{"formula": "SiO2 (amorphous, 4.1 surface OH per nm²)", "case": "C atom (in C12H31MoN4; bonded to 3 H and C; one of 6 alike) of reacted Mo(NtBu)2(NMe2)2 (turned into C12H31MoN4 (with H from the slab, on O)), coverage 0.34 per nm²", "xc": "HSE06 ΔSCF on r2SCAN+rVV10 geometries", "remark": "not checked against measurements; one small patch, and a learned potential made the glass; the surface is metastable, as it has a lower form; other products may be lower", "core-level C 1s binding-energy shift (relative to C bonded to 3 H and C in gaseous Mo(NtBu)2(NMe2)2) [eV]": -0.05}